Compound	Symmetry	Theory	Debye characteristic temperature from elastic data [K]
platinum iridium silicide Pt₅IrSi₃	No. 38	PBEsol	195.1
W₂Ti₂Si₃Ge	No. 6	PBEsol	434.6
intermetallic NiMgGa	No. 38	PBEsol	375.6
intermetallic ZrFe₂Ga	No. 225	PBEsol	455.4